When Ga₈RhY₂ [No. 123] is calculated with r²SCAN, the Drude plasma energy ħΩ_p is 5.29 eV, the r.m.s. Fermi speed is 7.88 ×10⁵ m/s, the ρ0λ product is 14.5 ×10⁻¹⁶ Ω m², the lowest free-carrier plasma energy is 3.77 eV, the largest intraband plasma frequency is 5.90 eV and the ρλ product along the best axis is 11.9 ×10⁻¹⁶ Ω m². We ran r²SCAN on Al₂AuMg₆ [No. 189] and found that its unscreened intraband plasma energy is 5.42 eV, its minimum Drude plasma frequency over polarization directions is 4.91 eV, its position of the lowest plasmon resonance is 11.47 eV, its −ε1/ε2 at 633 nm is 1.1, its solar absorptance αs (opaque) is 20 % and its daylight transmittance of a 10 nm film is 15 %.